the reaction NiCl2* + Al* → AlCl* + NiCl* on Al-terminated NiAl(100) was studied in r²SCAN+rVV10//rev-vdW-DF2 (remark: the same calculation in rev-vdW-DF2 missed its lab check; the saddle is only one stage's, and another may be higher; DFT didn't follow the whole path), where its ETS − EIS, with the reactants adsorbed separately as the initial state equals 0.76 eV.
Within r²SCAN, C on N's site next to Ge on Al's site in wurtzite AlN [P63mc] (charge -2) is found to have a mean QTAIM charge q(Al) of 2 atoms 3.7 Å from the centre of the defect of 2.41 e, an atoms-in-molecules (AIM) charge of one nitrogen atom 4.9 Å from the defect's center of -2.41 e and a mean QTAIM charge q(N) of 2 atoms 5.3 Å from the centre of the defect of -2.41 e.
An O atom (bonded to 3 In; 2.69 Å from the defect) at interstitial H (charge -1; as H on metal; nearest metals In at 1.9 Å, In at 2.0 Å, In at 2.9 Å, In at 3.3 Å and In at 3.4 Å) in amorphous In2O3 (a-In2O3) was studied in HSE06 on r²SCAN geometries (remark: such values missed their lab check; a learned potential made the glass; the structure isn't a minimum in HSE06; usually not the lowest form at this charge), where its ¹⁷O C_Q equals 5.73 MHz.
Within r²SCAN+rVV10, the ligand transfer F* + WCl6 → Cl* + WFCl5, which hands Cl to a top Si atom (originally bonded to 3 O and 1 F) on low-cristobalite SiO2(101) with 4.9 F per nm² (1.63 nm^2 surface supercell) (remark: this method missed its lab check on barriers) is found to have an E(TS) − E(adsorbed state) of 1.88 eV, a transition-state energy relative to the separated reactants of 1.44 eV, a reverse reaction barrier with the products still adsorbed of 1.61 eV and an overall activation barrier including product desorption (maximum energy increase from any state to a subsequent one) of 1.88 eV.
Within binary-encounter-Bethe (BEB) theory on Hartree-Fock orbitals with an ωB97M-V threshold, gaseous AsH2(hmds) (name: (bis(trimethylsilyl)amino)arsine) (remark: not checked against measurements) is found to have a Maxwellian electron-impact ionization rate coefficient at Te = 2 eV of 7.2e-16 m³/s, a Maxwellian electron-impact ionization rate coefficient at Te = 3 eV of 5.8e-15 m³/s, a Maxwellian electron-impact ionization rate coefficient at Te = 5 eV of 3.9e-14 m³/s and a Maxwellian electron-impact ionization rate coefficient at Te = 10 eV of 2.1e-13 m³/s.
Within PW6B95-D3(BJ)//ωB97X-D3(BJ), the gas-phase abstraction reaction of Cl atoms with CoH(PF3)4 to give Co(PF3)4 and HCl (remark: the same calculation in ωB97M-V missed its lab check on transition metals' reaction enthalpies) is found to have an enthalpy change from reactants to products at 298 K of -157.1 kJ/mol.
Within DD-PBE0 on HSE06 geometries, a substitutional niobium impurity at the zirconium site neighboring the fluorine interstitial (Nb_Zr–F_i) in monoclinic ZrO2 [P21/c, #14] (charge +1, spin 1/2, about C1 symmetry, nucleus: Zr with 7 O at 2.05 to 2.28 Å, 4.27 Å from the atom with the most spin) (remark: a lower, rearranged state exists; the isotropic part lacks core polarization) is found to have a ⁹¹Zr anisotropic hyperfine coupling constant b (A∥ = a + 2b) of -2.69 MHz.
A substitutional copper impurity at the zinc site neighboring a substitutional nitrogen impurity at the oxygen site (CuZn–NO) in wurtzite ZnO (lowest formation energy configuration for each q) was studied in r²SCAN (remark: not checked against measurements), where its lowest principal value of the force dipole tensor at defect charge q = -1, Fermi level at the top of the valence band (positive when it dilates the crystal) equals -1.4 eV, its intermediate principal value of the elastic dipole tensor (positive = expansive) for charge state -1, Fermi level at the VBM equals 0.2 eV and its P_max(q = -1, EF = E_VBM), largest eigenvalue of the elastic dipole tensor (positive = expansion) equals 0.2 eV.